Crystal & Space group & Case & Functional & Remark & Surface energy [J/m2] \\
\hline
MoTa$_2$Ti$_6$ & #147 & (11$\bar{2}$0)-oriented surface, 11.8 Å thick layer & DFT (PBEsol) & - & 2.23 \\
Heusler AlCu$_2$Ti & - & (110)-oriented surface, 8.4 Å thick layer & HSE06 hybrid DFT & doubtful: it includes the strain energy of another functional's geometry & 1.95 \\